Compound	Space group	System	Theory	Remark	Electron work function [eV]
LaYBiTe	R3m	(11-20) surface, 9.0 Å film	DFT-HSE06	-	3.20
hexagonal Mn2ZnC	P63/mmc	(10-10) face, slab thickness = 7.3 Å	DFT-r2SCAN	-	3.84
Sr5CaZn6	Cmmm	(100) surface, 8.0 Å film	AM05	-	1.41
epsilon-Au3In	-	(001) face, slab thickness = 20.5 Å	DFT-HSE06	-	4.62
Mg8Ag6Sn	-	(10-11) film, about 13 Å thick (on the ordered crystal's own axes)	HSE12s	-	3.98
orthorhombic MgPd6Ag5	Cmmm	(010) face, slab thickness = 18.0 Å	DFT-HSE06	doubtful	4.71
monoclinic Sr3Au2Sn2	C2/m	(001) face, slab thickness = 7.6 Å	optPBE-vdW	-	3.36
orthorhombic TiW2NbO8	Imm2	(010) face, slab thickness = 10.3 Å	DFT-r2SCAN	-	4.22